(100) surface of Si$_{0.5}$Ge$_{0.5}$ in the 2×1 reconstruction with one Cl at each end of every dimer, etch step (*Ge)(*Si)(*SiCl)GeCl + Cl2(g) → (*Ge)(*Si)GeCl2 + *SiCl2 (Cl2 breaking the Ge-Si dimer bond), at the Ge that starts bonded to Cl at 2.16, Si at 2.41, Si at 2.47 and Ge at 2.44 Å, whose 2.47 Å bond breaks, 1.22 nm² cell | r2SCAN+rVV10 (remark: one random arrangement of the alloy) | d(Ge–Cl) of the new bond in the product: 2.23 Å | d(Si–Cl) of the new bond in the product: 2.09 Å